Calculated properties

intermediate 2 of the F⁻-induced Si-Ge bond cleavage of SiF3-Ge(GeH3)3, a cluster model of SiGe, in water, 3 further explicit waters, etchant at 1 mol/L, associative path; at this point: adduct / B3LYP-D4/C-PCM / d(Si–Ge) for the bond to the leaving group: 2.478 Å / interatomic distance between Si and O in the new bond: 1.967 Å / bond angle between the newly attached and departing groups: 90 °
TS3 for Si–Ge cleavage by HF in the SiGe cluster model SiF3-Ge(GeH3)3 in aqueous solution, 3 further explicit waters, etchant at 1 mol/L, associative path; at this point: Si-O forms and H transfer / B3LYP-D4/C-PCM / d(Si–Ge) for the bond to the leaving group: 4.211 Å / absolute value of the imaginary frequency: 930 cm⁻¹ / silicon–oxygen separation along the forming bond: 2.036 Å / angle between the incoming and leaving groups at the reaction center: 89 °
first TS of Si-Ge cleavage (SiGe cluster model SiH2(OH)-GeH3, etchant HF with H3O⁺, aqueous), 3 further explicit waters, etchant at 1 mol/L, its parts already together, associative path; at this point: Si-F forms and H transfer / B3LYP-D4/C-PCM / d(Si–Ge) for the bond to the leaving group: 2.447 Å / absolute value of the imaginary frequency: 201 cm⁻¹ / silicon–fluorine separation along the forming bond: 2.090 Å / angle between the incoming and leaving groups at the reaction center: 179 °
intermediate on the aqueous HO2⁻ oxidation pathway for the Si-Ge bond of the Si(OH)3-Ge(GeH3)3 cluster representing SiGe, 3 further explicit waters, etchant at 1 mol/L, multistep oxidation; at this point: adduct / B3LYP-D4/C-PCM / d(Si–Ge) for the bond to the leaving group: 2.438 Å
the first transition state in the aqueous cleavage of the Si-Ge bond of Si(GeH3)(OH)2-GeH3 (a cluster model of SiGe) by water, 2 further explicit waters, in pure water, associative path; at this point: Si-O forms / B3LYP-D4/C-PCM / d(Si–Ge) for the bond to the leaving group: 2.456 Å / absolute value of the imaginary frequency: 91 cm⁻¹ / silicon–oxygen separation along the forming bond: 2.238 Å / angle between the incoming and leaving groups at the reaction center: 177 °
intermediate along the hydrolytic pathway breaking the Si-Ge bond of SiH2(GeH3)-GeH3 (cluster model for SiGe) by water in aqueous medium, 4 further explicit waters, in pure water, direct path with no adduct; at this point: with the bond broken and a new group on the center / B3LYP-D4/C-PCM / d(Si–Ge) for the bond to the leaving group: 4.219 Å / interatomic distance between Si and O in the new bond: 1.668 Å / bond angle between the newly attached and departing groups: 46 °
second intermediate (Int2) for HF2⁻ attack on SiH2(GeH3)-GeH3 (a cluster representing SiGe) leading to Si–Ge bond rupture in water, no further explicit waters, etchant at 1 mol/L, associative path; at this point: with the bond broken and a new group on the center / B3LYP-D4/C-PCM / d(Si–Ge) for the bond to the leaving group: 3.812 Å / interatomic distance between Si and F in the new bond: 1.660 Å / bond angle between the newly attached and departing groups: 172 °